First-principles data

## Ir2Ga5 (C2/c), -2% uniaxial strain along [010]
r2SCAN+SOC results
electronic DOS in a window of about ±0.4 eV centered on the Fermi energy: 0.173 states/eV per atom

## SrInN (P4/nmm)
rev-vdW-DF2 results
volume: 20.8 A^3/atom